* orthorhombic PdS2 (space group Pbca), uniaxially strained by -3% along [001], zero transverse strain: PBE+D3(BJ) (remark: doubtful: the k-mesh, or the interpolation on it, may be too coarse) nearest-neighbor distance averaged over all atoms 2.166 Å, min. S–1NN distance 2.078 Å
* tetragonal Sr2GaTaO6 (space group I4/m), biaxially strained by +1% in the (001) plane, cell otherwise fixed: DFT-PBE nearest-neighbor distance averaged over all atoms 2.139 Å, min. O–1NN distance 2.001 Å, longest O bond length in the first coordination shell 2.035 Å
* MgP2SnS6, two-dimensional (2D) nanosheet, in-plane strain: +0.8%, biaxial: DFT-r2SCAN nearest-neighbor distance averaged over all atoms 2.186 Å, geometric thickness (center to center of the outermost atoms) 3.335 Å, min. S–1NN distance 2.032 Å, longest S bond length in the first coordination shell 2.032 Å
* rhombohedral GeSi6C7 (space group R3m), lattice fixed to that of SnSi6C7: DFT-PBE nearest-neighbor distance averaged over all atoms 1.935 Å, ⟨d⟩ from the Ge site to its 4 NNs 1.987 Å
* B3 BeS, uniaxially strained by +1.5% along [001], zero transverse strain: DFT-r2SCAN nearest-neighbor distance averaged over all atoms 2.121 Å, min. Be–1NN distance 2.121 Å, longest Be bond length in the first coordination shell 2.121 Å
* CuZn2I6, two-dimensional (2D) nanosheet, lattice fixed to that of CuNi2I6: DFT-PBE nearest-neighbor distance averaged over all atoms 2.703 Å, geometric thickness (center to center of the outermost atoms) 3.888 Å, ⟨d⟩ from the Zn site to its 6 NNs 2.859 Å
* orthorhombic Pb2CdAs2 (space group Cmc2_1), +4.5% shear, axes [100] and [001]: DFT-PBE nearest-neighbor distance averaged over all atoms 2.844 Å, min. Pb–1NN distance 2.980 Å, longest Pb bond length in the first coordination shell 3.248 Å
* tetragonal Fe7Ni (space group P4/mmm), +3% shear, axes [110] and [001]: DFT-PBE nearest-neighbor distance averaged over all atoms 2.426 Å, min. Fe–1NN distance 2.423 Å, longest Fe bond length in the first coordination shell 2.506 Å
* Ti2PdCu (space group Pmm2), on the lattice of Ti2PdAu: DFT-PBEsol nearest-neighbor distance averaged over all atoms 2.718 Å, ⟨d⟩ from the Cu site to its 12 NNs 2.798 Å
* tetragonal CoNi3Si8 (space group P4/mmm), +2.25% shear, axes [110] and [001]: DFT (LDA) nearest-neighbor distance averaged over all atoms 2.285 Å, min. Si–1NN distance 2.282 Å, longest Si bond length in the first coordination shell 2.701 Å
* BaAg2Pb (space group R-3m), on the lattice of BaAg2Ga: DFT-PBEsol nearest-neighbor distance averaged over all atoms 2.901 Å, ⟨d⟩ from the Pb site to its 6 NNs 2.750 Å
* CsBr (space group Pm-3m), on the lattice of TlBr: DFT-PBEsol nearest-neighbor distance averaged over all atoms 3.385 Å, ⟨d⟩ from the Cs site to its 8 NNs 3.385 Å